Simulation summary

Pd3S (space group Cmcm) ((010) biaxial strain, ε = -1%) was studied in r2SCAN, where its longest distance from Pd to its first shell of neighbours equals 2.378 Å and its strain normal to the (010) plane equals 0.955 %. HfRu2Cu (space group P4/mmm) (at 4 gigapascals) was studied in r2SCAN, where its lattice constant a equals 3.894 Å, its lattice constant c equals 3.776 Å, its density equals 12.88 g/cm³, its mean distance to the nearest neighbour equals 2.712 Å, its shortest distance from Ru to its first shell of neighbours equals 2.712 Å and its longest distance from Ru to its first shell of neighbours equals 2.753 Å. Within PBEsol, W2ZrPd4Ge2Si2 (space group Immm) is found to have a formation energy of -0.40 eV per atom. Within PBEsol, Rb2Na2Cu2SbP (space group Pm) is found to have an onset of strong absorption (10 per μm) of 1.766 eV, a reflectance at 589 nm of 36.52 %, a refractive index at 589 nm of 3.740, an extinction coefficient at 589 nm of 1.049, a refractive index at 193 nm of 0.875 and an extinction coefficient at 193 nm of 1.416. BaSnCuSe3 (space group P21/m) was studied in PBEsol, where its volume equals 26.2 Å³ per atom. MnOBr (space group Pmmn) was studied in BEEF-vdW, where its formation energy equals -1.35 eV per atom. Within r2SCAN+D3(BJ), C12H16Cl2AuN4O2 (space group P-1) ((001) biaxial strain, ε = -0.8%) is found to have a longest distance from Cl to its first shell of neighbours of 2.664 Å and a strain normal to the (001) plane of 0.623 %. Within r2SCAN, Hf2TaPdSi4 (space group Pmm2) is found to have a density of 9.737 g/cm³, a mean distance to the nearest neighbour of 2.565 Å, a lattice constant a of 3.849 Å, a lattice constant b of 6.917 Å, a lattice constant c of 4.846 Å and a mean distance from the Pd site to its 6 nearest neighbours of 2.497 Å. Within HSE06, Cs2K2Zn4Sb3P (space group Cm) (uniaxial strain ∥ [001]: +1.6%) is found to have a theoretical smallest direct gap of 0.684 eV, an energy relative to the unstrained cell of 1.805 meV/atom and a uniaxial stress, positive in tension of 1.128 GPa. Ge2As2Te5 (space group P-3m1) was studied in GLLB-SC, where its theoretical band gap equals 0.55 eV. Within PBEsol, Ba2HgMoO6 (space group Fm-3m) (remark: doubtful: two programs disagree under PBEsol) is found to have a median energy of the optical transitions of 5.904 eV. Within PET-OMAD-S (machine-learned potential), LaOs2Ga2C (space group P4/mmm) is found to have a volume of 15.8 Å³ per atom. Cd3Zn3S4Se2 (space group C2/m) was studied in HSE06, where its density equals 5.755 g/cm³, its mean distance to the nearest neighbour equals 2.539 Å, its lattice constant a equals 17.05 Å, its lattice constant b equals 3.703 Å, its lattice constant c equals 7.643 Å and its β of the conventional cell equals 101.4 °. ZnSnCl6 (space group P312) was studied in PBEsol (remark: doubtful), where its mean electronic relative permittivity equals 4.670 and its long-wavelength refractive index (mean over directions) equals 2.161. Ni6FeCo5 (space group Immm) was studied in MACE-MPA-0 (machine-learned potential) (remark: without LO-TO splitting), where its highest zone-center phonon frequency equals 246 cm⁻¹. Within PBE0, KBrF6 (space group R-3m) is found to have a theoretical smallest direct gap of 5.843 eV.